First-principles data

| compound | space group | system | functional | result |
|---|---|---|---|---|
| Ba6SnGeO2 | Pmma | (2,2) superlattice | r2SCAN | D_calc 5.468 g/cm³; average distance from each atom to its closest neighbor 2.921 angstrom; lattice parameter along the a axis 7.668 angstrom; lattice parameter b 5.419 angstrom; lattice parameter c 15.31 angstrom; average bond length from Sn to its 12 closest atoms 3.855 angstrom |
| BaSrHgSn | P4/mmm | (2,2) superlattice | r2SCAN | mean atomic volume 35 Å³/atom |
| TaVIr2 | P4/mmm | (2,2) superlattice | SOGGA | density of electronic states g(E) within roughly 0.4 eV on either side of the Fermi level 0.917 states/eV per atom |
| Mo4IrRhCo2 | P4/nmm | 2 + 2 superlattice | N12 | heat of formation -0.1 eV per atom |
| Co2Ni3Pt3Al4 | Pc | (2,2) superlattice | r2SCAN | density of electronic states g(E) within roughly 0.4 eV on either side of the Fermi level 0.559 states/eV per atom; degree of spin polarisation around E_F -32.25 %; largest local magnetic moment (spin contribution) 1.650 Bohr magnetons |
| YLuTa2S8 | P2/m | (2,2) superlattice | BEEF-vdW | mean atomic volume 25 Å³/atom |
| U2AsPS2 | P4/nmm | (1,1) superlattice | PBEsol | net magnetization 0.7 μB/atom |
| CoNiPdInSb | Pmm2 | 1 + 1 superlattice | PBEsol | heat of formation -0.2 eV per atom |